Computed values

According to r2SCAN+rVV10, the etch step (*Si)2(*SiH)SiF + HF(g) + H2O(g) → (*Si)2SiF2 + *SiH2 + H2O(g) (HF breaking the Si-Si dimer bond, with H2O as the proton's relay; doped with As; As in place of a subsurface Si, two bonds from the site) on (2×1)-reconstructed Si(100) surface with each dimer atom capped by a single H (1.18 nm² cell) (remark: a state is metallic, and so sensitive to the k-mesh) has a zero-point contribution to the pre-reaction co-adsorption energy of the two molecules of 0.16 eV.
According to r2SCAN+rVV10, the reaction OH* + BuSH → SBu* + H2O (BuSH = butanethiol) on low-cristobalite SiO2(101) carrying 4.9 single (non-geminal) silanols per nm² (1.63 nm² cell) (remark: this method missed its lab check on barriers) has an activation barrier relative to the adsorbed state of 1.55 eV and a transition-state energy referenced to the reactants at infinite separation of 0.84 eV.
At the HSE06 on r2SCAN geometries level, an O atom (bonded to 3 In and 1 Zn; 3.53 Å from the defect) at interstitial H (charge -1; as a hydroxyl; nearest metals In at 2.5 Å, In at 2.8 Å, In at 2.8 Å, In at 3.1 Å and In at 3.4 Å) in amorphous InZnO_x (In/Zn = 2/1) (remark: such values missed their lab check; a learned potential made the glass; metals trap two of the electrons, and in HSE06 such forms are almost never as stable as charge +1; includes a lasting rearrangement of the glass; the sign means little, as η is near 1) shows a ¹⁷O quadrupole coupling C_Q (eQV_zz/h) of 1.64 MHz.
At the r2SCAN+rVV10 level, a rearranged configuration of the OH-covered amorphous InGaZnO4 surface after exchange of 0.9 OH groups per nm² for F (1.16 nm² cell) (remark: from a provisional projection; one patch of a glass that a learned potential made) shows a back-bond strength as mean ICOHP before modification, Ga–O bonds that stay intact at surface Ga bonding to 1 added F of -6.12 eV and a ⟨ICOHP⟩ of intact Ga–O backbonds, after modification, surface Ga with 1 added F of -6.27 eV.
At the r2SCAN+rVV10//rev-vdW-DF2 level, the MoSi2(10-11) surface reaction CHCHCH* → CHCCH* + H* (hexagonal crystal structure, Si-terminated slab) (remark: not checked against measurements) shows a reaction energy for separately adsorbed reactants and products of 0.12 eV.
According to ωB97X-D3(BJ), gaseous Ta(NEt)I3 (name: (ethylimido)triiodotantalum) has a d(Ta–N) of 1.733 Å, a Ta–I distance (center to ligand) of 2.617 Å, a min ∠I-Ta-I of 112 degrees, a maximum bond angle θ(I-Ta-I) of 113 degrees and an iodine–tantalum–nitrogen angle of 106 degrees.
At the r2SCAN+rVV10 level, the reaction Hf-O + H2O → Hf-OH + H-O of one molecule with one Hf-O bond in glassy HfO2 (at one 2.48 Å bond picked as typical, with the attacked Hf bonded to 7 O, and the leaving O to 3 Hf at angles of 96° and 138° to the bond) (remark: barely checked against measurements; a learned potential made the glass; other bonds change too; probably about 0.2 eV too low, to judge by coupled cluster on molecules; the search is unsure in glasses with a metal; includes the molecule's move from another atom, where it may react more easily; next to no barrier is left with zero-point energy) shows an Ea (from the molecule's lowest state next to the bond) of 0.01 eV.
According to r2SCAN+rVV10, an antiparallel PtS2 homobilayer with the stacking sequence AbC AcB (under a vertical pressure of 4 GPa, sites lettered from the bottom, anions in capitals) (remark: not checked against measurements) has a vacuum-aligned VBM (upper-side vacuum as zero, at 0.23 of the Γ-to-K path) of -5.835 eV, a proportion of the valence-band-edge state localised in layer 1 from the bottom of 55 %, a proportion of the valence-band-edge state localised in layer 2 from the bottom of 45 %, a conduction band edge at a fraction 0.50 of the Γ→M path, referenced to the vacuum level above the slab of -4.717 eV, a projected weight of the lowest-energy conduction band state on layer 1 from the bottom of 40 % and a projected weight of the lowest-energy conduction band state on layer 2 from the bottom of 60 %.